Computed values

We ran DFT (PBEsol) on the (110) surface of Sc2CoGa (space group Fm-3m) (6.8 Å film) (remark: not the ground state) and found that its work function is 3.80 eV.
When a sheet of Sn2S2SeTe (space group Pm) (2 layers) is calculated with PBEsol+D3(BJ) (remark: doubtful), the work function is 5.75 eV.
When WIr (110) (space group P4/mmm) (7.8 Å film) is calculated with DFT (PBEsol), the work function is 4.94 eV.
When NiCu3 (001) (space group Pmmn) (4.3 Å film) is calculated with BEEF-vdW, the work function is 4.95 eV.
When TaNb6Co6 (10-11) (space group R-3m) (8.4 Å film) is calculated with r2SCAN meta-GGA, the work function is 4.13 eV.
When Ru2Pt3 (10-11) (space group R-3m) (9.4 Å film) is calculated with r2SCAN+SOC, the work function is 5.08 eV.
We ran HSE06 hybrid DFT on La3PAs2 (001) (space group Immm) (6.4 Å film) (remark: doubtful: this k-mesh is coarse for a metal) and found that its work function is 3.48 eV.
When Hf3Pd2NiGaAl2 (010) (space group Amm2) (18.2 Å film) is calculated with r2SCAN meta-GGA, the work function is 4.10 eV.
We ran DFT (PBEsol) on the (100) surface of EuCoGe3 (space group I4mm) (8.5 Å film) and found that its work function is 4.08 eV.
We ran optPBE-vdW on a (11-20) surface slab of NiSnBi (about 8 Å thick (on the ordered crystal's own axes), with In for the outermost Sn) and found that its work function is 4.52 eV.
We ran HSE06 hybrid DFT on NbW4Mo (010) (space group Amm2) (9.5 Å film) (remark: doubtful: the cells may differ in a second way, such as a distortion that only some of them made, so their differences needn't come from the stated change) and found that its work function is 4.26 eV.
When NiCuZnAl (110) (space group P4mm) (4.1 Å film) is calculated with r2SCAN meta-GGA, the work function is 4.61 eV.
We ran vdW-DF-cx on the (110) surface of Heusler Co2MnGa (space group Fm-3m) (4.0 Å film) and found that its work function is 4.51 eV.
When BaIr4Ge6 (001) (space group I-42m) (9.0 Å film) is calculated with HSE12, the work function is 4.15 eV.
We ran r2SCAN meta-GGA on the (110) surface of TaRu3Si2 (space group P4/mmm) (8.2 Å film) and found that its work function is 4.76 eV.
When a (010) film of BaSr2Ga2Si2 (about 12 Å thick (on the ordered crystal's own axes), with Ca for the outermost Ba) is calculated with HISS, the work function is 3.43 eV.
We ran rVV10 on PtPdTe2Se2 (010) (space group Pc) (19.6 Å film) and found that its work function is 4.71 eV.
We ran HSE06 hybrid DFT on Ta2NiGe (100) (space group P2_1/m) (9.6 Å film) and found that its work function is 3.63 eV.
We ran DFT (PBEsol) on Mn2Ga2Si (10-10) (space group P-3m1) (10.4 Å film) and found that its work function is 4.50 eV.
We ran r2SCAN meta-GGA on TaPt (001) (space group Pmma) (9.9 Å film) and found that its work function is 4.07 eV.
When Pd2Ni (110) (space group Immm) (10.8 Å film) is calculated with SOGGA, the work function is 5.12 eV.
When Sc5Bi (100) (space group Cmmm) (8.9 Å film) is calculated with GAM, the work function is 3.09 eV.
When Sc5Ru4Rh (101) (space group P4/mmm) (9.3 Å film) is calculated with HSE06 hybrid DFT, the work function is 3.53 eV.
We ran DFT (PBEsol) on ErMn2Si2 (100) (space group I4/mmm) (5.7 Å film) and found that its work function is 4.01 eV.